hybrid DFT (HSE06) run on Fe5Ge2 (Ibam), -1% biaxial strain in the (001) plane finished: total magnetic moment per atom = 1.93 μ_B/atom
BEEF-vdW run on TiV2SnS8 (P2/m) (remark: doubtful: it relaxed to a cell whose proportions differ from the given one's by over 8%) finished: N(E) within ~0.4 eV of EF = 0.516 states/eV per atom, spin polarisation of the electronic states near the Fermi level = 72.20 %, maximum atom-resolved spin moment = 1.101 μ_B